* Si at the Ru site in a Ru(0001)-electrode stack of amorphous Al2O3, site in the electrode's interface layer (interface 1), CN(O) = 1, CN(Ru) = 9, 10.5×10¹³ cm⁻²: HSE06 hybrid DFT (remark: one site in one model; run without spin; only its sign was checked against measurements) shift of the metal/oxide barrier for electrons (positive toward higher effective work function) -0.12 eV